With r2SCAN+rVV10, we obtain for hydroxylated m-HfO2(001) (7.6 bridging OH nm⁻²) after exchange of 5.7 OH nm⁻² for F (surface area of 1.05 nm² per cell) a highest occupied state of the slab relative to the vacuum level of -7.95 eV and a LUMO level of the slab relative to vacuum of -3.14 eV.
With r2SCAN+rVV10, we obtain for the etch step (*O)3Si(OH) + HF(g) + HF(g) → (*O)2SiF(OH) + *OH + HF(g) (HF breaking the Si-O back bond, with a second HF as the proton's relay) on amorphous SiO2 with 1.4 free OH per nm² (at the Si that starts bonded to O at 1.62, O at 1.63, O at 1.65 and O at 1.66 Å, whose 1.66 Å bond breaks, 1.45 nm² cell) (remark: one patch of a glass that a learned potential made; one site of one small amorphous model; the surface is metastable, as it has a lower form) a slab HOMO energy vs. vacuum before the reaction step of -8.00 eV, a position of the slab's lowest empty level prior to reaction, with the vacuum level set to zero of -2.22 eV and a change in outward dipole moment per cell from the initial surface to the transition state of 0.24 e Å.
Calculations on monolayer MoS2 with 0.7 O per nm² adsorbed (surface area of 1.40 nm² per cell) with HSE06//r2SCAN+rVV10 yield a highest occupied state of the slab relative to the vacuum level of -6.66 eV and a LUMO level of the slab relative to vacuum of -4.54 eV.
Calculations on the reaction H2O → OH* + H* (dissociative adsorption) on bare surface of amorphous InGaZnO4 (in-plane supercell area of 1.16 nm²) with r2SCAN+rVV10 (remark: one patch of a glass that a learned potential made) yield a slab HOMO energy vs. vacuum before reaction of -7.25 eV, a slab ε_LUMO referenced to the vacuum level (before reaction) of -5.33 eV and a change in outward dipole moment per cell from the initial surface to the transition state of 0.33 e Å.
Calculations on the etch step (*Ge)(*Si)GeCl2 + Cl2(g) → (*Si)GeCl3 + *GeCl (Cl2 breaking the Ge-Ge back bond; once the site has reacted with 1 Cl2) on (100) surface of Si0.5Ge0.5 in the 2×1 reconstruction with one Cl at each end of every dimer (at the Ge that starts bonded to Cl at 2.18, Cl at 2.27, Si at 2.44 and Ge at 2.52 Å, whose 2.52 Å bond breaks, 1.22 nm² cell) with r2SCAN+rVV10 (remark: includes the strain of a crowded layer; its k-points omit Γ, so the gap may be too wide; one random arrangement of the alloy) yield a slab HOMO energy vs. vacuum before the reaction step of -6.29 eV and a position of the slab's lowest empty level prior to reaction, with the vacuum level set to zero of -4.86 eV.
Calculations on bare CoO(100) (1.42 nm² cell) with r2SCAN+rVV10 yield a highest occupied state of the slab relative to the vacuum level of -4.02 eV and a LUMO level of the slab relative to vacuum of -2.96 eV.
With r2SCAN+rVV10, we obtain for the etch step (*N)2(*NH)Si(OCH3) + HF(g) + H2O(g) → (*N)2(*NH)SiF + CH3OH(g) + H2O(g) (HF replacing OCH3, with H2O as the proton's relay) on β-Si3N4(0001) with 6.0 NH2 and 6.0 NH per nm² (1.50 nm² cell) a slab HOMO energy vs. vacuum before the reaction step of -4.30 eV, a position of the slab's lowest empty level prior to reaction, with the vacuum level set to zero of -0.53 eV and a change in outward dipole moment per cell from the initial surface to the transition state of -0.23 e Å.
With HSE06//r2SCAN+rVV10, we obtain for Si(100)-(2×1):H (one H on each dimer atom) after adsorbing 0.8 HCl per nm² (surface area of 1.18 nm² per cell) (remark: a rebuilt layer, which a real surface needn't reach; r2SCAN+rVV10 missed its lab check on level shifts) a highest occupied state of the slab relative to the vacuum level of -5.69 eV and a LUMO level of the slab relative to vacuum of -3.80 eV.
With HSE06//r2SCAN+rVV10, we obtain for hydroxylated α-Al2O3(0001) with 15.3 bridging OH/nm², after substitution of 0.7 OH/nm² by Cl (surface area of 1.37 nm² per cell) a highest occupied state of the slab relative to the vacuum level of -6.88 eV and a LUMO level of the slab relative to vacuum of -0.79 eV.
With r2SCAN+rVV10, we obtain for the etch step (*Ge)SiH2F + H2O(g) → *GeH + SiH2F(OH)(g) (H2O breaking the last Si-Ge back bond) on hydrogen-terminated germanium (111) with one Ge-H bond per top-layer atom (simulation cell of 1.25 nm²) (remark: its k-points omit Γ, so the gap may be too wide) a slab HOMO energy vs. vacuum before the reaction step of -4.78 eV, a position of the slab's lowest empty level prior to reaction, with the vacuum level set to zero of -3.30 eV and a position of the slab's highest occupied electronic level after the step and loss of any gaseous product (vacuum level set to zero) of -4.69 eV.
With r2SCAN+rVV10, we obtain for an inhibitor layer of butanethiol (bound by BuSH + OH* → C4H9S* + H2O) on amorphous MoO3 with 4.1 OH/nm² (model of the native oxide on Mo) (A = 1.46 nm², θ = 0.7 molecules nm⁻²) (remark: one patch of a glass that a learned potential made; this layer may not form) a slab HOMO energy vs. vacuum of -7.64 eV and a slab CBM vs. vacuum of -5.77 eV.
With r2SCAN+rVV10, we obtain for a full inhibitor layer of (dimethylamino)trimethylsilane (bound by SiMe3(NMe2) + H* → SiC3H9* + C2H7N) on amorphous Ta2O5 surface bearing 4.7 OH groups per nm² (A = 1.27 nm², θ = 3.9 molecules nm⁻²) (remark: one patch of a glass that a learned potential made; the slab has a lower form) a slab HOMO energy vs. vacuum of -6.34 eV and a slab CBM vs. vacuum of -2.58 eV.
Calculations on fluorinated bixbyite Y2O3(111), with 3.1 F per nm² (1.94 nm² cell) with r2SCAN+rVV10 yield a highest occupied state of the slab relative to the vacuum level of -6.06 eV and a LUMO level of the slab relative to vacuum of -1.80 eV.
With r2SCAN+rVV10, we obtain for rutile SnO2(110) fluorinated to a coverage of 9.3 F atoms/nm² (surface area of 1.29 nm² per cell) (remark: sensitive to the slab's thickness) a highest occupied state of the slab relative to the vacuum level of -9.93 eV and a LUMO level of the slab relative to vacuum of -7.76 eV.
With r2SCAN+rVV10, we obtain for the etch step COF2(g) → COF (on 1 Ga and 1 N) + F (on 1 Ga) (COF2 breaking its C-F bond) on unpassivated GaN(10-10) surface (simulation cell of 0.99 nm²) a slab HOMO energy vs. vacuum before the reaction step of -5.88 eV, a position of the slab's lowest empty level prior to reaction, with the vacuum level set to zero of -3.96 eV and an outward dipole moment of the cell with the products adsorbed, relative to the unreacted surface of -0.38 e Å.
With r2SCAN+rVV10, we obtain for the etch step PF3(g) → F (on 1 Ti) + PF2 (on 1 O and 1 Ti) (PF3 breaking its P-F bond) on pristine anatase TiO2(101) (simulation cell of 1.16 nm²) a slab HOMO energy vs. vacuum before the reaction step of -7.85 eV, a position of the slab's lowest empty level prior to reaction, with the vacuum level set to zero of -4.97 eV and a change in outward dipole moment per cell from the initial surface to the transition state of -0.30 e Å.
With r2SCAN+rVV10, we obtain for an inhibitor layer of butanethiol (bound by BuSH + NH2* → C4H9S* + NH3) on amorphous Si2N2O (1.7 NH2/nm², 3.4 OH/nm², 3.4 NH/nm²) (A = 1.18 nm², θ = 0.8 molecules nm⁻²) (remark: one patch of a glass that a learned potential made; the slab has a lower form; this layer may not form) a slab HOMO energy vs. vacuum of -5.73 eV and a slab CBM vs. vacuum of -1.22 eV.
With r2SCAN+rVV10, we obtain for the reaction GaH(g) → GaH* (adsorption of a growth species) on H-covered AlN(000-1) (H on three top atoms in four, 1.00 nm² cell) (remark: its k-points omit Γ, so the gap may be too wide) a highest occupied level of the slab (before adsorption, relative to vacuum) of -4.28 eV, a lowest unoccupied level of the slab (before adsorption, relative to vacuum) of -0.70 eV, a highest occupied level of the slab (with the molecule adsorbed, relative to vacuum) of -4.49 eV and a lowest unoccupied level of the slab (with the molecule adsorbed, relative to vacuum) of -2.31 eV.